Computed values

Be2As2Te (space group P222_1, no. 17), temperature: 300, grain: 50 | Boltzmann equation in PET-MAD, on a structure that the potential relaxed and DFT didn't | mean lattice thermal conductivity at 300 K by the Boltzmann equation in a learned potential: 20.46 W/(m K) | lattice thermal conductivity in its best direction at 300 K by the Boltzmann equation in a learned potential: 23.42 W/(m K) | lattice thermal conductivity in its worst direction at 300 K by the Boltzmann equation in a learned potential: 18.83 W/(m K) | ratio of the best direction's lattice thermal conductivity to the worst's at 300 K by the Boltzmann equation in a learned potential: 1.24 | mean lattice thermal conductivity with one isotope of each element at 300 K by the Boltzmann equation in a learned potential: 21.50 W/(m K) | mean width of the phonons, as a share of their frequency, at 300 K by the Boltzmann equation in a learned potential: 0.4 %
KGaSe2 (space group C2/c, no. 15), temperature: 300 | Boltzmann equation in PET-OMAD, on a structure that the potential relaxed and DFT didn't | mean lattice thermal conductivity at 300 K by the Boltzmann equation in a learned potential: 0.84 W/(m K) | lattice thermal conductivity in its best direction at 300 K by the Boltzmann equation in a learned potential: 1.65 W/(m K) | lattice thermal conductivity in its worst direction at 300 K by the Boltzmann equation in a learned potential: 0.44 W/(m K) | ratio of the best direction's lattice thermal conductivity to the worst's at 300 K by the Boltzmann equation in a learned potential: 3.77 | mean lattice thermal conductivity with one isotope of each element at 300 K by the Boltzmann equation in a learned potential: 0.85 W/(m K) | mean width of the phonons, as a share of their frequency, at 300 K by the Boltzmann equation in a learned potential: 7.0 %
cobalt sulfarsenide (CoAsS) (space group P2_13, no. 198), temperature: 300 | Boltzmann equation in PET-OMat, on a structure that the potential relaxed and DFT didn't | mean lattice thermal conductivity at 300 K by the Boltzmann equation in a learned potential: 23.58 W/(m K) | lattice thermal conductivity in its best direction at 300 K by the Boltzmann equation in a learned potential: 23.58 W/(m K) | lattice thermal conductivity in its worst direction at 300 K by the Boltzmann equation in a learned potential: 23.58 W/(m K) | ratio of the best direction's lattice thermal conductivity to the worst's at 300 K by the Boltzmann equation in a learned potential: 1.00 | mean lattice thermal conductivity with one isotope of each element at 300 K by the Boltzmann equation in a learned potential: 23.65 W/(m K) | mean width of the phonons, as a share of their frequency, at 300 K by the Boltzmann equation in a learned potential: 0.3 %
FeSbS (space group P2_1/c, no. 14), temperature: 300, grain: 50 | Boltzmann equation in PET-MAD (on a structure that the potential relaxed and DFT didn't) | mean lattice thermal conductivity at 300 K by the Boltzmann equation in a learned potential: 17.60 W/(m K) | lattice thermal conductivity in its best direction at 300 K by the Boltzmann equation in a learned potential: 19.20 W/(m K) | lattice thermal conductivity in its worst direction at 300 K by the Boltzmann equation in a learned potential: 15.9 W/(m K) | ratio of the best direction's lattice thermal conductivity to the worst's at 300 K by the Boltzmann equation in a learned potential: 1.21 | mean lattice thermal conductivity with one isotope of each element at 300 K by the Boltzmann equation in a learned potential: 17.80 W/(m K) | mean width of the phonons, as a share of their frequency, at 300 K by the Boltzmann equation in a learned potential: 0.4 %
PtHfO4 (space group Cmmm, no. 65), temperature: 300, grain: 20 | Boltzmann equation in PET-MAD, on a structure that the potential relaxed and DFT didn't | mean lattice thermal conductivity at 300 K by the Boltzmann equation in a learned potential: 42.28 W/(m K) | lattice thermal conductivity in its best direction at 300 K by the Boltzmann equation in a learned potential: 62.24 W/(m K) | lattice thermal conductivity in its worst direction at 300 K by the Boltzmann equation in a learned potential: 27.92 W/(m K) | ratio of the best direction's lattice thermal conductivity to the worst's at 300 K by the Boltzmann equation in a learned potential: 2.23 | mean lattice thermal conductivity with one isotope of each element at 300 K by the Boltzmann equation in a learned potential: 42.68 W/(m K) | mean width of the phonons, as a share of their frequency, at 300 K by the Boltzmann equation in a learned potential: 0.8 %
Sm2AsPO8 (space group Pc), temperature: 300 | Boltzmann equation in PET-OMat, on a structure that the potential relaxed and DFT didn't | mean lattice thermal conductivity at 300 K by the Boltzmann equation in a learned potential: 1.72 W/(m K) | lattice thermal conductivity in its best direction at 300 K by the Boltzmann equation in a learned potential: 1.88 W/(m K) | lattice thermal conductivity in its worst direction at 300 K by the Boltzmann equation in a learned potential: 1.60 W/(m K) | ratio of the best direction's lattice thermal conductivity to the worst's at 300 K by the Boltzmann equation in a learned potential: 1.17 | mean lattice thermal conductivity with one isotope of each element at 300 K by the Boltzmann equation in a learned potential: 1.73 W/(m K) | mean width of the phonons, as a share of their frequency, at 300 K by the Boltzmann equation in a learned potential: 2.7 %
KZn2ON (space group P3m1), temperature: 300 | Boltzmann equation in PET-MAD, on a structure that the potential relaxed and DFT didn't | mean lattice thermal conductivity at 300 K by the Boltzmann equation in a learned potential: 6.78 W/(m K) | lattice thermal conductivity in its best direction at 300 K by the Boltzmann equation in a learned potential: 8.15 W/(m K) | lattice thermal conductivity in its worst direction at 300 K by the Boltzmann equation in a learned potential: 4.06 W/(m K) | ratio of the best direction's lattice thermal conductivity to the worst's at 300 K by the Boltzmann equation in a learned potential: 2.01 | mean lattice thermal conductivity with one isotope of each element at 300 K by the Boltzmann equation in a learned potential: 6.98 W/(m K) | mean width of the phonons, as a share of their frequency, at 300 K by the Boltzmann equation in a learned potential: 2.5 %
magnesium chromate (MgCrO4) (space group Cmcm, no. 63), temperature: 300 | Boltzmann equation in PET-MAD, on a structure that the potential relaxed and DFT didn't | mean lattice thermal conductivity at 300 K by the Boltzmann equation in a learned potential: 8.20 W/(m K) | lattice thermal conductivity in its best direction at 300 K by the Boltzmann equation in a learned potential: 11.42 W/(m K) | lattice thermal conductivity in its worst direction at 300 K by the Boltzmann equation in a learned potential: 6.11 W/(m K) | ratio of the best direction's lattice thermal conductivity to the worst's at 300 K by the Boltzmann equation in a learned potential: 1.87 | mean lattice thermal conductivity with one isotope of each element at 300 K by the Boltzmann equation in a learned potential: 8.28 W/(m K) | mean width of the phonons, as a share of their frequency, at 300 K by the Boltzmann equation in a learned potential: 1.7 %